Relaxed structures from a DFT study of an adlayer of NH2 on Al-terminated D023-ZrAl3(110)

They can include metastable forms and reference structures, such as a clean host or a free molecule. Learned potentials proposed many of the starting structures, and made any amorphous part.

A slab (Al66H2NZr18), relaxed in rev-vdW-DF2 with the first 48 atoms held:
87
Lattice="12.1265 0 0 -0.2084 12.1247 0 0 0 25" pbc="T T F"
Al 6.063 0 6
Al 0.993 1.01 6
Al 8.05 2.021 6
Al 2.979 3.031 6
Al 10.036 4.042 6
Al 4.966 5.052 6
Al -0.104 6.062 6
Al 6.952 7.073 6
Al 1.882 8.083 6
Al 8.938 9.094 6
Al 3.869 10.104 6
Al 10.925 11.114 6
Al 3.529 0.505 7.417
Zr 10.662 1.439 7.417
Zr 5.437 2.602 7.417
Al 0.444 3.537 7.417
Al 7.502 4.546 7.417
Zr 2.508 5.481 7.417
Zr 9.41 6.644 7.417
Al 4.416 7.579 7.417
Al 11.474 8.588 7.417
Zr 6.481 9.523 7.417
Zr 1.256 10.685 7.417
Al 8.389 11.62 7.417
Al 6.063 0 8.834
Al 0.993 1.01 8.834
Al 8.05 2.021 8.834
Al 2.979 3.031 8.834
Al 10.036 4.042 8.834
Al 4.966 5.052 8.834
Al -0.104 6.062 8.834
Al 6.952 7.073 8.834
Al 1.882 8.083 8.834
Al 8.938 9.094 8.834
Al 3.869 10.104 8.834
Al 10.925 11.114 8.834
Zr 3.451 0.581 10.25
Al 10.584 1.516 10.25
Al 5.515 2.525 10.25
Zr 0.522 3.46 10.25
Zr 7.423 4.623 10.25
Al 2.43 5.558 10.25
Al 9.488 6.567 10.25
Zr 4.495 7.502 10.25
Zr 11.396 8.665 10.25
Al 6.403 9.599 10.25
Al 1.334 10.608 10.25
Zr 8.467 11.543 10.25
Al 6.063 0 11.583
Al 8.048 2.025 11.59
Al 10.032 4.043 11.59
Al -0.104 6.062 11.583
Al 1.886 8.082 11.59
Al 3.87 10.1 11.59
Al 1.006 1.023 11.722
Al 2.97 3.022 11.728
Al 4.984 5.071 11.72
Al 6.934 7.054 11.72
Al 8.948 9.103 11.728
Al 10.913 11.102 11.722
Zr 10.65 1.452 13.055
Zr 5.448 2.597 13.052
Zr 2.503 5.491 13.052
Zr 9.415 6.633 13.052
Zr 6.471 9.528 13.052
Zr 1.268 10.673 13.055
Al 7.457 4.589 13.282
Al 4.461 7.535 13.282
Al 3.468 0.565 13.416
Al 0.505 3.476 13.417
Al 11.413 8.648 13.416
Al 8.451 11.56 13.417
Al 6.063 0 14.227
Al 8.046 2.018 14.249
Al 10.039 4.045 14.248
Al -0.104 6.062 14.227
Al 1.879 8.08 14.248
Al 3.872 10.107 14.248
Al 1.003 1.02 14.535
Al 10.916 11.105 14.535
Al 2.966 3.017 14.556
Al 4.911 4.997 14.576
Al 7.007 7.129 14.575
Al 8.953 9.108 14.556
N 5.96 6.063 15.892
H 6.551 5.482 16.499
H 5.37 6.642 16.501

A slab (Al66H2NZr18), relaxed in rev-vdW-DF2 with the first 48 atoms held:
87
Lattice="12.1265 0 0 -0.2084 12.1247 0 0 0 25" pbc="T T F"
Al 6.063 0 6
Al 0.993 1.01 6
Al 8.05 2.021 6
Al 2.979 3.031 6
Al 10.036 4.042 6
Al 4.966 5.052 6
Al -0.104 6.062 6
Al 6.952 7.073 6
Al 1.882 8.083 6
Al 8.938 9.094 6
Al 3.869 10.104 6
Al 10.925 11.114 6
Al 3.529 0.505 7.417
Zr 10.662 1.439 7.417
Zr 5.437 2.602 7.417
Al 0.444 3.537 7.417
Al 7.502 4.546 7.417
Zr 2.508 5.481 7.417
Zr 9.41 6.644 7.417
Al 4.416 7.579 7.417
Al 11.474 8.588 7.417
Zr 6.481 9.523 7.417
Zr 1.256 10.685 7.417
Al 8.389 11.62 7.417
Al 6.063 0 8.834
Al 0.993 1.01 8.834
Al 8.05 2.021 8.834
Al 2.979 3.031 8.834
Al 10.036 4.042 8.834
Al 4.966 5.052 8.834
Al -0.104 6.062 8.834
Al 6.952 7.073 8.834
Al 1.882 8.083 8.834
Al 8.938 9.094 8.834
Al 3.869 10.104 8.834
Al 10.925 11.114 8.834
Zr 3.451 0.581 10.25
Al 10.584 1.516 10.25
Al 5.515 2.525 10.25
Zr 0.522 3.46 10.25
Zr 7.423 4.623 10.25
Al 2.43 5.558 10.25
Al 9.488 6.567 10.25
Zr 4.495 7.502 10.25
Zr 11.396 8.665 10.25
Al 6.403 9.599 10.25
Al 1.334 10.608 10.25
Zr 8.467 11.543 10.25
Al 6.067 0.005 11.594
Al 8.063 2.043 11.628
Al 10.013 4.028 11.63
Al 12.017 6.06 11.595
Al 1.882 8.08 11.584
Al 3.872 10.103 11.584
Al 1.011 1.018 11.711
Al 2.966 3.021 11.712
Al 4.975 5.066 11.716
Al 6.939 7.064 11.716
Al 8.948 9.107 11.712
Al 10.918 11.097 11.712
Zr 10.683 1.42 12.993
Zr 5.434 2.596 13.045
Zr 9.416 6.647 13.045
Zr 1.27 10.671 13.047
Zr 2.504 5.482 13.055
Zr 6.479 9.527 13.055
Al 7.441 4.607 13.266
Al 3.461 0.562 13.421
Al 0.487 3.473 13.44
Al 4.49 7.506 13.426
Al 11.417 8.654 13.421
Al 8.454 11.579 13.438
Al -0.1 6.078 14.247
Al 1.886 8.08 14.235
Al 3.872 10.102 14.235
Al 5.839 12.12 14.247
Al 7.99 2.008 14.332
Al 10.049 4.101 14.332
Al 0.988 1.013 14.536
Al 2.968 3.02 14.536
Al 5.007 5.048 14.549
Al 6.957 7.032 14.549
Al 8.951 9.106 14.535
Al 10.921 11.119 14.536
N 9.064 3.012 15.69
H 9.688 2.399 16.23
H 8.508 3.559 16.361

A slab (Al66H6N3Zr18), relaxed in rev-vdW-DF2 with the first 48 atoms held:
93
Lattice="12.1265 0 0 -0.2084 12.1247 0 0 0 25" pbc="T T F"
Al 6.063 0 6
Al 0.993 1.01 6
Al 8.05 2.021 6
Al 2.979 3.031 6
Al 10.036 4.042 6
Al 4.966 5.052 6
Al -0.104 6.062 6
Al 6.952 7.073 6
Al 1.882 8.083 6
Al 8.938 9.094 6
Al 3.869 10.104 6
Al 10.925 11.114 6
Al 3.529 0.505 7.417
Zr 10.662 1.439 7.417
Zr 5.437 2.602 7.417
Al 0.444 3.537 7.417
Al 7.502 4.546 7.417
Zr 2.508 5.481 7.417
Zr 9.41 6.644 7.417
Al 4.416 7.579 7.417
Al 11.474 8.588 7.417
Zr 6.481 9.523 7.417
Zr 1.256 10.685 7.417
Al 8.389 11.62 7.417
Al 6.063 0 8.834
Al 0.993 1.01 8.834
Al 8.05 2.021 8.834
Al 2.979 3.031 8.834
Al 10.036 4.042 8.834
Al 4.966 5.052 8.834
Al -0.104 6.062 8.834
Al 6.952 7.073 8.834
Al 1.882 8.083 8.834
Al 8.938 9.094 8.834
Al 3.869 10.104 8.834
Al 10.925 11.114 8.834
Zr 3.451 0.581 10.25
Al 10.584 1.516 10.25
Al 5.515 2.525 10.25
Zr 0.522 3.46 10.25
Zr 7.423 4.623 10.25
Al 2.43 5.558 10.25
Al 9.488 6.567 10.25
Zr 4.495 7.502 10.25
Zr 11.396 8.665 10.25
Al 6.403 9.599 10.25
Al 1.334 10.608 10.25
Zr 8.467 11.543 10.25
Al 6.063 0 11.592
Al 8.049 2.021 11.591
Al 10.036 4.041 11.592
Al -0.104 6.062 11.591
Al 1.882 8.083 11.592
Al 3.868 10.104 11.591
Al 1.009 1.027 11.729
Al 2.963 3.015 11.729
Al 4.982 5.068 11.729
Al 6.936 7.056 11.729
Al 8.954 9.11 11.729
Al 10.909 11.098 11.729
Zr 10.654 1.447 13.06
Zr 5.445 2.594 13.06
Zr 2.501 5.489 13.06
Zr 9.418 6.636 13.06
Zr 6.473 9.53 13.06
Zr 1.264 10.678 13.06
Al 3.48 0.552 13.294
Al 0.492 3.489 13.295
Al 7.453 4.594 13.294
Al 4.465 7.531 13.295
Al 11.426 8.635 13.293
Al 8.438 11.572 13.295
Al 6.063 0 14.247
Al 8.05 2.021 14.247
Al 10.036 4.042 14.247
Al -0.104 6.063 14.247
Al 1.882 8.084 14.247
Al 3.869 10.104 14.247
Al 0.956 0.973 14.585
Al 3.016 3.068 14.585
Al 4.929 5.015 14.585
Al 6.989 7.11 14.585
Al 8.902 9.056 14.585
Al 10.962 11.151 14.585
N 1.988 2.02 15.931
N 5.961 6.06 15.931
N 9.934 10.102 15.931
H 2.58 1.436 16.534
H 1.397 2.6 16.538
H 6.554 5.477 16.533
H 5.372 6.641 16.539
H 10.528 9.517 16.532
H 9.345 10.681 16.541

A slab (Al66H6N3Zr18), relaxed in rev-vdW-DF2 with the first 48 atoms held:
93
Lattice="12.1265 0 0 -0.2084 12.1247 0 0 0 25" pbc="T T F"
Al 6.063 0 6
Al 0.993 1.01 6
Al 8.05 2.021 6
Al 2.979 3.031 6
Al 10.036 4.042 6
Al 4.966 5.052 6
Al -0.104 6.062 6
Al 6.952 7.073 6
Al 1.882 8.083 6
Al 8.938 9.094 6
Al 3.869 10.104 6
Al 10.925 11.114 6
Al 3.529 0.505 7.417
Zr 10.662 1.439 7.417
Zr 5.437 2.602 7.417
Al 0.444 3.537 7.417
Al 7.502 4.546 7.417
Zr 2.508 5.481 7.417
Zr 9.41 6.644 7.417
Al 4.416 7.579 7.417
Al 11.474 8.588 7.417
Zr 6.481 9.523 7.417
Zr 1.256 10.685 7.417
Al 8.389 11.62 7.417
Al 6.063 0 8.834
Al 0.993 1.01 8.834
Al 8.05 2.021 8.834
Al 2.979 3.031 8.834
Al 10.036 4.042 8.834
Al 4.966 5.052 8.834
Al -0.104 6.062 8.834
Al 6.952 7.073 8.834
Al 1.882 8.083 8.834
Al 8.938 9.094 8.834
Al 3.869 10.104 8.834
Al 10.925 11.114 8.834
Zr 3.451 0.581 10.25
Al 10.584 1.516 10.25
Al 5.515 2.525 10.25
Zr 0.522 3.46 10.25
Zr 7.423 4.623 10.25
Al 2.43 5.558 10.25
Al 9.488 6.567 10.25
Zr 4.495 7.502 10.25
Zr 11.396 8.665 10.25
Al 6.403 9.599 10.25
Al 1.334 10.608 10.25
Zr 8.467 11.543 10.25
Al 6.065 0.006 11.603
Al 8.066 2.037 11.628
Al 10.019 4.024 11.627
Al 12.016 6.061 11.603
Al 1.877 8.083 11.588
Al 3.869 10.108 11.588
Al 1.012 1.02 11.715
Al 2.959 3.016 11.716
Al 4.97 5.061 11.726
Al 6.943 7.068 11.726
Al 8.953 9.114 11.716
Al 10.916 11.095 11.715
Zr 10.683 1.419 12.995
Zr 5.439 2.591 13.049
Zr 9.421 6.643 13.048
Zr 2.499 5.486 13.06
Zr 6.476 9.532 13.06
Zr 1.263 10.679 13.054
Al 3.484 0.544 13.284
Al 0.473 3.492 13.309
Al 7.442 4.605 13.275
Al 11.434 8.632 13.284
Al 8.435 11.593 13.308
Al 4.485 7.511 13.421
Al 1.886 8.085 14.24
Al 3.868 10.101 14.24
Al 6.047 0 14.271
Al 7.998 2.011 14.33
Al 10.047 4.098 14.328
Al -0.103 6.08 14.272
Al 0.945 0.973 14.583
Al 3.035 3.088 14.569
Al 5.01 5.055 14.558
Al 6.95 7.029 14.558
Al 8.882 9.038 14.569
Al 10.961 11.164 14.583
N 9.064 3.017 15.698
N 2.014 2.021 15.906
N 9.933 10.077 15.906
H 9.692 2.398 16.226
H 8.509 3.562 16.374
H 2.614 1.431 16.495
H 1.442 2.603 16.53
H 10.534 9.485 16.494
H 9.342 10.637 16.532

A slab (Al66H6N3Zr18), relaxed in rev-vdW-DF2 with the first 48 atoms held:
93
Lattice="12.1265 0 0 -0.2084 12.1247 0 0 0 25" pbc="T T F"
Al 6.063 0 6
Al 0.993 1.01 6
Al 8.05 2.021 6
Al 2.979 3.031 6
Al 10.036 4.042 6
Al 4.966 5.052 6
Al -0.104 6.062 6
Al 6.952 7.073 6
Al 1.882 8.083 6
Al 8.938 9.094 6
Al 3.869 10.104 6
Al 10.925 11.114 6
Al 3.529 0.505 7.417
Zr 10.662 1.439 7.417
Zr 5.437 2.602 7.417
Al 0.444 3.537 7.417
Al 7.502 4.546 7.417
Zr 2.508 5.481 7.417
Zr 9.41 6.644 7.417
Al 4.416 7.579 7.417
Al 11.474 8.588 7.417
Zr 6.481 9.523 7.417
Zr 1.256 10.685 7.417
Al 8.389 11.62 7.417
Al 6.063 0 8.834
Al 0.993 1.01 8.834
Al 8.05 2.021 8.834
Al 2.979 3.031 8.834
Al 10.036 4.042 8.834
Al 4.966 5.052 8.834
Al -0.104 6.062 8.834
Al 6.952 7.073 8.834
Al 1.882 8.083 8.834
Al 8.938 9.094 8.834
Al 3.869 10.104 8.834
Al 10.925 11.114 8.834
Zr 3.451 0.581 10.25
Al 10.584 1.516 10.25
Al 5.515 2.525 10.25
Zr 0.522 3.46 10.25
Zr 7.423 4.623 10.25
Al 2.43 5.558 10.25
Al 9.488 6.567 10.25
Zr 4.495 7.502 10.25
Zr 11.396 8.665 10.25
Al 6.403 9.599 10.25
Al 1.334 10.608 10.25
Zr 8.467 11.543 10.25
Al 6.06 0.01 11.599
Al 8.062 2.046 11.625
Al 10.015 4.026 11.627
Al 12.017 6.057 11.599
Al 1.887 8.08 11.589
Al 3.871 10.104 11.594
Al 1.019 1.022 11.71
Al 2.965 3.019 11.719
Al 4.978 5.069 11.72
Al 6.935 7.059 11.715
Al 8.944 9.101 11.719
Al 10.923 11.099 11.719
Zr 10.688 1.424 12.991
Zr 5.438 2.601 13.053
Zr 2.505 5.483 13.06
Zr 9.415 6.639 13.055
Zr 6.472 9.532 13.057
Zr 1.273 10.674 13.055
Al 7.448 4.601 13.217
Al 3.485 0.545 13.283
Al 0.482 3.484 13.306
Al 4.464 7.533 13.277
Al 11.419 8.649 13.415
Al 8.452 11.582 13.421
Al 1.88 8.078 14.24
Al 6.048 0 14.255
Al 7.987 1.999 14.319
Al 10.059 4.096 14.33
Al -0.098 6.078 14.255
Al 3.872 10.105 14.258
Al 8.957 9.118 14.543
Al 10.911 11.117 14.547
Al 0.933 0.95 14.572
Al 3.016 3.067 14.584
Al 4.931 5.001 14.582
Al 7.019 7.13 14.568
N 9.084 2.977 15.681
N 1.986 1.989 15.911
N 5.952 6.1 15.901
H 9.722 2.329 16.163
H 8.557 3.489 16.402
H 2.582 1.395 16.5
H 1.408 2.565 16.535
H 5.339 6.706 16.461
H 6.519 5.55 16.556

A slab (Al66H12N6Zr18), relaxed in rev-vdW-DF2 with the first 48 atoms held:
102
Lattice="12.1265 0 0 -0.2084 12.1247 0 0 0 25" pbc="T T F"
Al 6.063 0 6
Al 0.993 1.01 6
Al 8.05 2.021 6
Al 2.979 3.031 6
Al 10.036 4.042 6
Al 4.966 5.052 6
Al -0.104 6.062 6
Al 6.952 7.073 6
Al 1.882 8.083 6
Al 8.938 9.094 6
Al 3.869 10.104 6
Al 10.925 11.114 6
Al 3.529 0.505 7.417
Zr 10.662 1.439 7.417
Zr 5.437 2.602 7.417
Al 0.444 3.537 7.417
Al 7.502 4.546 7.417
Zr 2.508 5.481 7.417
Zr 9.41 6.644 7.417
Al 4.416 7.579 7.417
Al 11.474 8.588 7.417
Zr 6.481 9.523 7.417
Zr 1.256 10.685 7.417
Al 8.389 11.62 7.417
Al 6.063 0 8.834
Al 0.993 1.01 8.834
Al 8.05 2.021 8.834
Al 2.979 3.031 8.834
Al 10.036 4.042 8.834
Al 4.966 5.052 8.834
Al -0.104 6.062 8.834
Al 6.952 7.073 8.834
Al 1.882 8.083 8.834
Al 8.938 9.094 8.834
Al 3.869 10.104 8.834
Al 10.925 11.114 8.834
Zr 3.451 0.581 10.25
Al 10.584 1.516 10.25
Al 5.515 2.525 10.25
Zr 0.522 3.46 10.25
Zr 7.423 4.623 10.25
Al 2.43 5.558 10.25
Al 9.488 6.567 10.25
Zr 4.495 7.502 10.25
Zr 11.396 8.665 10.25
Al 6.403 9.599 10.25
Al 1.334 10.608 10.25
Zr 8.467 11.543 10.25
Al 6.065 0.005 11.6
Al 8.074 2.045 11.627
Al 1.858 8.058 11.627
Al 3.863 10.102 11.6
Al 1.006 1.014 11.696
Al 2.976 3.018 11.696
Al 10.034 4.053 11.675
Al 4.981 5.061 11.702
Al 12.011 6.064 11.675
Al 6.938 7.066 11.704
Al 8.945 9.107 11.704
Al 10.916 11.099 11.701
Zr 10.685 1.413 13.004
Zr 2.535 5.458 13.004
Zr 9.387 6.666 13.01
Zr 5.429 2.598 13.052
Zr 6.481 9.522 13.057
Zr 1.26 10.693 13.052
Al 0.512 3.47 13.237
Al 7.449 4.598 13.236
Al 11.422 8.639 13.236
Al 3.48 0.553 13.276
Al 4.473 7.526 13.296
Al 8.442 11.564 13.296
Al 7.928 1.9 14.313
Al 2.001 8.206 14.313
Al 3.89 10.146 14.254
Al 5.814 12.103 14.254
Al 9.953 3.934 14.439
Al 0.002 6.148 14.439
Al 0.933 0.976 14.579
Al 3.013 3.092 14.579
Al 4.926 5.001 14.58
Al 7.007 7.11 14.575
Al 8.902 9.037 14.575
Al 10.975 11.155 14.58
N 8.894 2.841 15.749
N 10.982 5.099 15.658
N 1.077 7.225 15.749
N 2.022 1.985 15.916
N 5.95 6.076 15.921
N 9.918 10.112 15.921
H 10.335 5.734 16.148
H 9.521 2.204 16.258
H 1.724 6.608 16.259
H 2.648 1.37 16.45
H 8.318 3.346 16.436
H 11.51 4.58 16.377
H 0.562 7.792 16.436
H 5.35 6.685 16.49
H 9.298 10.702 16.49
H 1.471 2.527 16.591
H 6.518 5.513 16.566
H 10.49 9.554 16.566

A slab (Al66H12N6Zr18), relaxed in rev-vdW-DF2 with the first 48 atoms held:
102
Lattice="12.1265 0 0 -0.2084 12.1247 0 0 0 25" pbc="T T F"
Al 6.063 0 6
Al 0.993 1.01 6
Al 8.05 2.021 6
Al 2.979 3.031 6
Al 10.036 4.042 6
Al 4.966 5.052 6
Al -0.104 6.062 6
Al 6.952 7.073 6
Al 1.882 8.083 6
Al 8.938 9.094 6
Al 3.869 10.104 6
Al 10.925 11.114 6
Al 3.529 0.505 7.417
Zr 10.662 1.439 7.417
Zr 5.437 2.602 7.417
Al 0.444 3.537 7.417
Al 7.502 4.546 7.417
Zr 2.508 5.481 7.417
Zr 9.41 6.644 7.417
Al 4.416 7.579 7.417
Al 11.474 8.588 7.417
Zr 6.481 9.523 7.417
Zr 1.256 10.685 7.417
Al 8.389 11.62 7.417
Al 6.063 0 8.834
Al 0.993 1.01 8.834
Al 8.05 2.021 8.834
Al 2.979 3.031 8.834
Al 10.036 4.042 8.834
Al 4.966 5.052 8.834
Al -0.104 6.062 8.834
Al 6.952 7.073 8.834
Al 1.882 8.083 8.834
Al 8.938 9.094 8.834
Al 3.869 10.104 8.834
Al 10.925 11.114 8.834
Zr 3.451 0.581 10.25
Al 10.584 1.516 10.25
Al 5.515 2.525 10.25
Zr 0.522 3.46 10.25
Zr 7.423 4.623 10.25
Al 2.43 5.558 10.25
Al 9.488 6.567 10.25
Zr 4.495 7.502 10.25
Zr 11.396 8.665 10.25
Al 6.403 9.599 10.25
Al 1.334 10.608 10.25
Zr 8.467 11.543 10.25
Al 6.087 0.024 11.627
Al 10.014 4.023 11.636
Al -0.097 6.082 11.631
Al 1.863 8.069 11.623
Al 3.869 10.105 11.611
Al 1.008 1.019 11.704
Al 8.053 2.02 11.676
Al 2.97 3.021 11.699
Al 4.973 5.061 11.698
Al 6.939 7.061 11.705
Al 8.948 9.106 11.706
Al 10.919 11.1 11.704
Zr 10.685 1.416 13.003
Zr 5.42 2.622 13.002
Zr 2.527 5.463 12.993
Zr 9.406 6.655 13.053
Zr 6.481 9.511 13.056
Zr 1.256 10.685 13.055
Al 7.445 4.589 13.235
Al 11.43 8.642 13.22
Al 8.445 11.57 13.231
Al 3.489 0.554 13.303
Al 0.49 3.503 13.321
Al 4.444 7.524 13.296
Al 10.095 4.147 14.322
Al 11.992 6.088 14.335
Al 1.899 8.131 14.326
Al 3.856 10.086 14.273
Al 5.773 12.021 14.311
Al 8.042 2.009 14.461
Al 0.946 0.979 14.58
Al 3.024 3.081 14.583
Al 4.91 4.994 14.577
Al 7 7.101 14.573
Al 8.89 9.05 14.572
Al 10.977 11.175 14.573
N 6.908 0.933 15.72
N 9.174 3.086 15.718
N 0.946 7.055 15.725
N 1.999 2.011 15.93
N 5.938 6.074 15.914
N 9.935 10.108 15.905
H 6.244 1.555 16.203
H 9.844 2.466 16.195
H 1.596 6.406 16.19
H 7.405 0.384 16.436
H 8.671 3.625 16.438
H 2.592 1.413 16.517
H 5.332 6.683 16.478
H 0.433 7.572 16.453
H 10.528 9.529 16.512
H 9.345 10.685 16.515
H 1.418 2.586 16.552
H 6.505 5.515 16.561

A slab (Al66H12N6Zr18), relaxed in rev-vdW-DF2 with the first 48 atoms held:
102
Lattice="12.1265 0 0 -0.2084 12.1247 0 0 0 25" pbc="T T F"
Al 6.063 0 6
Al 0.993 1.01 6
Al 8.05 2.021 6
Al 2.979 3.031 6
Al 10.036 4.042 6
Al 4.966 5.052 6
Al -0.104 6.062 6
Al 6.952 7.073 6
Al 1.882 8.083 6
Al 8.938 9.094 6
Al 3.869 10.104 6
Al 10.925 11.114 6
Al 3.529 0.505 7.417
Zr 10.662 1.439 7.417
Zr 5.437 2.602 7.417
Al 0.444 3.537 7.417
Al 7.502 4.546 7.417
Zr 2.508 5.481 7.417
Zr 9.41 6.644 7.417
Al 4.416 7.579 7.417
Al 11.474 8.588 7.417
Zr 6.481 9.523 7.417
Zr 1.256 10.685 7.417
Al 8.389 11.62 7.417
Al 6.063 0 8.834
Al 0.993 1.01 8.834
Al 8.05 2.021 8.834
Al 2.979 3.031 8.834
Al 10.036 4.042 8.834
Al 4.966 5.052 8.834
Al -0.104 6.062 8.834
Al 6.952 7.073 8.834
Al 1.882 8.083 8.834
Al 8.938 9.094 8.834
Al 3.869 10.104 8.834
Al 10.925 11.114 8.834
Zr 3.451 0.581 10.25
Al 10.584 1.516 10.25
Al 5.515 2.525 10.25
Zr 0.522 3.46 10.25
Zr 7.423 4.623 10.25
Al 2.43 5.558 10.25
Al 9.488 6.567 10.25
Zr 4.495 7.502 10.25
Zr 11.396 8.665 10.25
Al 6.403 9.599 10.25
Al 1.334 10.608 10.25
Zr 8.467 11.543 10.25
Al 8.059 2.039 11.633
Al 10.017 4.032 11.633
Al -0.095 6.081 11.632
Al 1.864 8.073 11.632
Al 3.878 10.122 11.633
Al 5.836 12.115 11.632
Al 1.007 1.019 11.704
Al 2.971 3.018 11.704
Al 4.98 5.061 11.704
Al 6.944 7.059 11.704
Al 8.952 9.102 11.704
Al 10.917 11.101 11.704
Zr 10.686 1.416 12.999
Zr 2.532 5.458 12.999
Zr 6.505 9.499 12.999
Zr 5.438 2.601 13.056
Zr 9.411 6.643 13.056
Zr 1.257 10.685 13.056
Al 3.487 0.546 13.221
Al 7.459 4.588 13.221
Al 11.432 8.629 13.221
Al 0.482 3.5 13.316
Al 4.454 7.542 13.316
Al 8.427 11.584 13.316
Al 6.063 0.05 14.341
Al 8.001 2.021 14.342
Al 10.037 4.092 14.341
Al 11.975 6.062 14.342
Al 1.882 8.133 14.342
Al 3.82 10.104 14.342
Al 0.943 0.962 14.577
Al 3.027 3.083 14.577
Al 4.915 5.003 14.577
Al 7 7.124 14.577
Al 8.888 9.045 14.577
Al 10.973 11.166 14.577
N 9.083 2.994 15.725
N 0.929 7.035 15.726
N 4.902 11.077 15.725
N 1.991 2.016 15.912
N 5.964 6.058 15.912
N 9.935 10.101 15.912
H 9.738 2.351 16.193
H 1.583 6.394 16.194
H 5.556 10.435 16.194
H 2.576 1.441 16.53
H 1.394 2.603 16.508
H 8.562 3.506 16.451
H 6.549 5.483 16.529
H 5.367 6.644 16.508
H 0.409 7.547 16.452
H 10.52 9.525 16.529
H 9.339 10.687 16.508
H 4.381 11.589 16.451

A slab (Al66H12N6Zr18), relaxed in rev-vdW-DF2 with the first 48 atoms held:
102
Lattice="12.1265 0 0 -0.2084 12.1247 0 0 0 25" pbc="T T F"
Al 6.063 0 6
Al 0.993 1.01 6
Al 8.05 2.021 6
Al 2.979 3.031 6
Al 10.036 4.042 6
Al 4.966 5.052 6
Al -0.104 6.062 6
Al 6.952 7.073 6
Al 1.882 8.083 6
Al 8.938 9.094 6
Al 3.869 10.104 6
Al 10.925 11.114 6
Al 3.529 0.505 7.417
Zr 10.662 1.439 7.417
Zr 5.437 2.602 7.417
Al 0.444 3.537 7.417
Al 7.502 4.546 7.417
Zr 2.508 5.481 7.417
Zr 9.41 6.644 7.417
Al 4.416 7.579 7.417
Al 11.474 8.588 7.417
Zr 6.481 9.523 7.417
Zr 1.256 10.685 7.417
Al 8.389 11.62 7.417
Al 6.063 0 8.834
Al 0.993 1.01 8.834
Al 8.05 2.021 8.834
Al 2.979 3.031 8.834
Al 10.036 4.042 8.834
Al 4.966 5.052 8.834
Al -0.104 6.062 8.834
Al 6.952 7.073 8.834
Al 1.882 8.083 8.834
Al 8.938 9.094 8.834
Al 3.869 10.104 8.834
Al 10.925 11.114 8.834
Zr 3.451 0.581 10.25
Al 10.584 1.516 10.25
Al 5.515 2.525 10.25
Zr 0.522 3.46 10.25
Zr 7.423 4.623 10.25
Al 2.43 5.558 10.25
Al 9.488 6.567 10.25
Zr 4.495 7.502 10.25
Zr 11.396 8.665 10.25
Al 6.403 9.599 10.25
Al 1.334 10.608 10.25
Zr 8.467 11.543 10.25
Al 6.089 0.024 11.63
Al 10.009 4.017 11.629
Al 12.013 6.067 11.604
Al 1.882 8.083 11.592
Al 3.877 10.098 11.604
Al 1.01 1.018 11.705
Al 8.049 2.021 11.674
Al 2.963 3.024 11.704
Al 4.969 5.068 11.71
Al 6.941 7.062 11.709
Al 8.95 9.104 11.709
Al 10.921 11.099 11.71
Zr 10.681 1.427 12.993
Zr 5.418 2.616 12.993
Zr 9.394 6.67 13.044
Zr 6.498 9.494 13.049
Zr 2.494 5.489 13.054
Zr 1.27 10.678 13.055
Al 3.486 0.555 13.301
Al 0.486 3.487 13.301
Al 7.439 4.602 13.258
Al 4.463 7.525 13.305
Al 11.424 8.643 13.308
Al 8.45 11.567 13.256
Al 1.882 8.084 14.247
Al 10.112 4.166 14.307
Al -0.106 6.101 14.262
Al 3.87 10.069 14.262
Al 5.781 12.004 14.309
Al 8.05 2.022 14.45
Al 0.968 0.996 14.567
Al 3.005 3.048 14.568
Al 4.868 4.934 14.559
Al 11.021 11.234 14.559
Al 7.001 7.095 14.788
Al 8.885 9.076 14.787
N 6.911 0.948 15.702
N 9.191 3.098 15.701
N 1.986 2.023 15.942
N 5.801 5.961 15.931
N 10.08 10.215 15.93
H 6.242 1.565 16.183
H 9.86 2.482 16.185
N 7.965 8.064 16.247
H 7.412 0.405 16.421
H 8.687 3.642 16.416
H 2.566 1.432 16.548
H 1.401 2.615 16.543
H 5.163 6.554 16.476
H 10.714 9.624 16.483
H 6.336 5.395 16.601
H 9.542 10.785 16.593
H 8.581 7.488 16.838
H 7.366 8.626 16.868
